We ran r²SCAN+rVV10 on Hf4TiSe8Te2 in P3m1, #156 and found that its D_calc is 7.103 g/cm^3, its mean nearest-neighbour distance is 2.673 angstrom, its a-axis lattice constant is 3.757 angstrom, its cell length c is 31.54 angstrom and its average distance from the Ti site to its 6 nearest neighbors is 2.602 angstrom.
When ScAgHfS4 in Imma, #74 (uniaxial strain ∥ [010]: -1%) is calculated with GGA-PBEsol, the mean atomic volume is 21.1 Å^3/atom.
When NbMo in Imm2, #44 is calculated with r2SCAN meta-GGA, the theoretical VBM–CBM gap is 0.00 eV.
When Au2CuGa in Fm-3m, #225 is calculated with r²SCAN+rVV10, the density of states within about 0.2 eV of the Fermi energy is 0.266 states/eV per atom and the Fermi-surface average of v_F is 12.68 10⁵ m/s.
We ran rev-vdW-DF2 on NaH2I in P21/m and found that its m_e* is 0.49 m₀.
We ran GW (G₀W₀@r²SCAN) on GaAlSb2 in P3m1, #156 and found that its theoretical smallest valence-to-conduction band gap at the same k-point is 1.043 eV.
When MgMn4S3Se2 in R3m, #160 is calculated with GGA-PBEsol (remark: not the ground state), the bulk modulus K is 46 GPa.
We ran SevenNet-l3i5 (machine-learned potential) on Cr4IrCoSi2 in P-4m2, #115 and found that its lowest ω_opt(Γ) (< 0 if imaginary) is 96.76 1/cm.
We ran GGA-PBEsol on Si4CSn3 in Cm and found that its mean atomic volume is 21.4 Å^3/atom.
When MgHg4Zn3Se8 in P3m1 is calculated with r2SCAN meta-GGA, the theoretical smallest valence-to-conduction band gap at the same k-point is 0.309 eV.
When Ge4SeTe3 in Cm, #8 ((001)-plane biaxial strain: -3.6%) is calculated with GGA-PBEsol (remark: doubtful: the gap is so narrow that the bands may be crossed or inverted), the theoretical smallest valence-to-conduction band gap at the same k-point is 0.348 eV.
When InAl4As4Sb in I-4m2, #119 (in the GaAl4As4Sb lattice) is calculated with SCAN, the directional harmonic mean hole mass ⟨1/m_h*⟩⁻¹ is 0.227 m₀.
We ran DD-r²SCANH on HfOSe in P4/nmm, #129 ((110)-plane biaxial strain: -2.25%) and found that its theoretical smallest valence-to-conduction band gap at the same k-point is 1.555 eV.
When RbLiWO4 in P6_3, #173 (in the RbLiCrO4 lattice) is calculated with r2SCAN meta-GGA, the elastic stiffness coefficient c33 is 86.68 GPa, the elastic stiffness coefficient c44 is 25.34 GPa, the ν (Hill average) is 0.400, the longitudinal sound speed in the polycrystalline material is 3.558 km s⁻¹, the aggregate shear-wave velocity V_S is 1.451 km s⁻¹ and the elastic-constant Debye temperature T_D is 192.6 K.
We ran SevenNet-l3i5 (machine-learned potential) on ZrTaNi2Ge4 in P4mm, #99 (remark: without LO-TO splitting) and found that its highest optical phonon frequency at Γ is 262 1/cm.
We ran r2SCAN meta-GGA on LaCoZn3 in Pm-3m, #221 (at 5 GPa) and found that its net magnetization is 0.16 μB/atom.
When scheelite-type barium molybdate in I4_1/a, #88 (uniaxial strain ∥ [100]: +1.5%) is calculated with HSE06+BSE, the binding energy of the first direct exciton is 2.038 eV, the first bright exciton energy E_X is 3.968 eV and the n at 589 nm including e–h interaction is 1.937.
We ran r2SCAN meta-GGA on In4NP2As in Pm and found that its mean atomic volume is 23.4 Å^3/atom.
When CsKOsO4 in I-4, #82 is calculated with r2SCAN meta-GGA, the mean atomic volume is 25.7 Å^3/atom.
We ran r2SCAN meta-GGA on Bi2GeO5 in Cmc2_1, #36 ((100)-plane biaxial strain: -1%) and found that its m_e* is 0.51 m₀.
When MnNi5Ga4 in P4/mmm (at 20 GPa) is calculated with SOGGA, the density of states within about 0.2 eV of the Fermi energy is 0.500 states/eV per atom, the spin polarization ratio near the Fermi energy is -8.18 % and the maximum local spin moment is 3.164 μ_B.
When LiNCO in R-3 is calculated with vdW-DF3-opt2, the theoretical smallest valence-to-conduction band gap at the same k-point is 4.932 eV.
We ran HSE06@PBE on WO3 (tungsten trioxide) in P2_1/c, #14 and found that its theoretical smallest valence-to-conduction band gap at the same k-point is 3.110 eV. When WO3 (monoclinic, P21/c) is measured, the band gap is 2.8 eV.
We ran HSE06 hybrid DFT on Co2WSi2 in I4/mmm (remark: without LO-TO splitting) and found that its highest optical phonon frequency at Γ is 589 1/cm.